Calculated properties

ScAu2Zn [P4/mmm] was studied in OFR2, where its volume per atom equals 17.2 Å^3/atom.
Within PBEsol, NiRhAl2 [R3m] (remark: without LO-TO splitting) is found to have a highest-frequency Γ mode without LO–TO splitting of 385 cm-1.
Within optB88-vdW, NaBaAgGeSe4 [I-4] (on the lattice of NaBaAgSnSe4) is found to have a calculated min. direct gap of 1.286 eV.
Within PET-MAD-S 1.6 (machine-learned potential), Li2Ba2ZrS5 [C2/m] (-0.5% isotropic strain within the (001) plane) is found to have a volume per atom of 23.4 Å^3/atom.
Within LAK, AlVW [P3m1] is found to have a density of electronic states g(E) within roughly 0.2 eV on either side of the Fermi level of 0.308 states/eV per atom and a ⟨vF⟩ of 4.599 10⁵ m/s.
Ba2MnTeO6 [Fm-3m] (+0.75% isotropic strain within the (001) plane) was studied in r2SCAN (remark: not the ground state), where its calculated band gap Eg equals 0.62 eV.
Within vdW-DF-cx, AgTi4 [I4/mmm] is found to have a volume per atom of 16.6 Å^3/atom.
Li2SnGeSeS3 [Cm] was studied in r2SCAN (remark: doubtful), where its average electron effective mass equals 0.45 m_0.
Within HSE06, CsCaLaCl6 [P312] is found to have an average electron effective mass of 2.99 m_0.
Pb2AlTaO6 [Fm-3m] (-1% isotropic strain within the (001) plane) was studied in HSE06, where its volumetric mass density equals 10.01 g/cm³, its mean NN distance equals 2.090 Å, its min. O–1NN distance equals 1.903 Å, its longest O bond length in the first coordination shell equals 1.997 Å and its strain perpendicular to the (001) plane equals 1.006 %.
Within RPA@r2SCAN, NaLiCdO2 [P3m1] is found to have an enthalpy of formation of -1.55 eV atom⁻¹.
Within r2SCAN, Al2AsSb [P-4m2] (-2.4% biaxial strain in the (001) plane) is found to have a volume per atom of 25.4 Å^3/atom.
ScCd3AlO6 [R3m] (under 16 GPa) was studied in r2SCAN, where its lowest q = 0 optical phonon frequency ν_opt (minus sign if imaginary) equals -46.82 cm-1.
CdB [R-3m] was studied in PBEsol, where its electron-phonon resistivity at 300 K equals 9.0 micro-ohm cm.
Within PBEsol, Mo4CuGa [I422] (on the lattice of Ta4CuGa) is found to have a (ρλ)_c of 18.69 10⁻¹⁶ Ω m².
LiPbCl3 [Pm] was studied in PBEsol, where its elastic Debye temperature θD equals 135.1 K and its mh* (harmonic average over directions) equals 2.798 m_0.